First-principles data

aqueous cleavage of the B-N bond of B(OH)2-NHBH2 (a cluster model of boron nitride) by acid hydrolysis with H3O⁺, associative attack at 1 molar etchant, with 3 more water molecules included explicitly
functional: ωB97M-V/SMD//B3LYP-D4
remark: this method missed its lab check; probably too high, as the hydronium must stay beside the bond
ΔG of the reactant complex vs. separated reactants (25 °C): 32.8 kJ/mol
ΔG‡(TS1) vs. separated reactants (B–O formation, 25 °C): 67.9 kJ/mol
ΔG of the first intermediate (adduct) vs. separated reactants at 25 °C: 67.7 kJ/mol
G(TS2) − G(separated reactants) for H transfer at 25 °C: 103.4 kJ/mol
ΔG of the second intermediate vs. separated reactants (adduct, 25 °C): 71.1 kJ/mol
relative free energy of the product complex (PC) at 25 °C, with the sum of the isolated reactants set to zero: 3.5 kJ/mol

Si–Si bond rupture in aqueous medium with NH2O⁻ as the etching species (silicon represented by the cluster Si(SiH3)2(OH)–SiH3), associative attack at 1 molar etchant, with 3 more water molecules included explicitly
functional: ωB97M-V/C-PCM//B3LYP-D4
remark: this method missed its lab check
ΔG of the reactant complex vs. separated reactants (25 °C): -28.3 kJ/mol
Gibbs free energy difference ΔG at 25 °C of transition state 1 (Si-O formation accompanied by H transfer) with respect to the sum of the isolated reactants: 6.9 kJ/mol
ΔG of the first intermediate (adduct) vs. separated reactants at 25 °C: -12.9 kJ/mol
free energy of the Si–Si cleavage transition state TS2 at 25 °C relative to the reactants at infinite separation: 6.8 kJ/mol
ΔG of the second intermediate vs. separated reactants (bond broken, new group bound to the center, 25 °C): -9.0 kJ/mol
Gibbs energy ΔG of transition state 3 (hydrogen transfer step) with respect to infinitely separated reactants at 25 °C: -4.5 kJ/mol